First-principles data

At the r²SCAN level, ordered YGe$_{0.5}$Si$_{0.5}$ (P2$_{1}$/m, monoclinic) shows a number of electrons in occupied 3p states per Si atom of 2.9 and a band center ε_3p − E$_{F}$ of occupied Si states of -2.88 eV.
According to r²SCAN, ordered RhSb$_{0.5}$As$_{0.5}$ (Pmn2$_{1}$, orthorhombic) has a number of electrons in occupied 4s states per As atom of 1.7, a band center ε_4s − E$_{F}$ of occupied As states of -12.12 eV, a number of electrons in occupied 4p states per As atom of 3.3 and a band center ε_4p − E$_{F}$ of occupied As states of -4.74 eV.